Calculations on Pt5Ni (#123) (non-spin-polarized) with HISS yield a theoretical energy band gap of 0.00 eV. With MEAM (force field), we obtain for CrFe3 (#166) a c44 of 74.66 GPa, a Poisson's ratio νH in the Hill approximation of 0.298, a longitudinal acoustic velocity (polycrystalline average) of 6.197 km s⁻¹, a polycrystalline shear wave velocity of 3.326 km s⁻¹ and a θD from elastic constants of 485.9 K. With SevenNet-l3i5 (machine-learned potential), we obtain for FeNi5 (#65) (remark: without LO-TO splitting) a highest optical phonon frequency at Γ of 272 1/cm. With HSE03, we obtain for Mg2NiO3 (#164) a total magnetic moment per atom of 0.33 μ_B/atom. Calculations on Ag6CdIn (#123) with WC yield a minimum optical phonon frequency ω_min at the Γ point (imaginary modes negative) of 78.05 1/cm. With PBEsol, we obtain for manganese mononitride (#139) a theoretical energy band gap of 0.00 eV. With r2SCANh, we obtain for La4AlSiNO8 (P21/c) a theoretical energy band gap of 4.88 eV. With HSE06, we obtain for LaAu2Cd2 (I4/mmm) (on the lattice of LaAu2Zn2) a theoretical energy band gap of 0.00 eV. With HSE06, we obtain for BaVNiP2 (I-4m2) (+2% biaxial strain in the (001) plane) a theoretical energy band gap of 0.00 eV. Calculations on CrVO4-type gallium phosphate with SevenNet-l3i5+D3(BJ) (machine-learned potential) yield a formation enthalpy of -2.11 eV per atom. Experimentally, GaPO4 (trigonal, P3121) has a formation enthalpy of -1413 kJ/mol. With PET-OMat-S (machine-learned potential), we obtain for Pb2Zn4SSe5 (#156) a V/N of 27.3 Å³/atom. Calculations on Mg2YSbO6 (#146) with PBEsol yield a theoretical energy band gap of 3.48 eV. Calculations on cobalt diselenide (#12) with HISS yield a DOS within ~0.2 eV of EF of 0.143 states/eV per atom. With LDA+U, we obtain for MgZnO2 (#166) a theoretical energy band gap of 3.09 eV. Experimentally, Mg0.5Zn0.5O (alloy) has a band gap of 4.5 eV (film). Calculations on TlGaSeTe (R3m) with rVV10 yield a V/N of 31.8 Å³/atom. Calculations on TaMnAl2 (#123) with r2SCAN (remark: doubtful: it relaxed to a cell whose proportions differ from the given one's by over 8%) yield a longitudinal acoustic velocity (polycrystalline average) of 5.455 km s⁻¹, a polycrystalline shear wave velocity of 3.174 km s⁻¹ and a θD from elastic constants of 422.7 K.